DFT results

TaAs (P-6m2), -3% biaxial strain in the (0001) plane by rSCAN => density of states within about 0.2 eV of the Fermi energy 0.100 states/eV per atom, E_strained − E_unstrained 27.00 meV/atom, average in-plane normal stress (+ tensile, − compressive) -8.542 GPa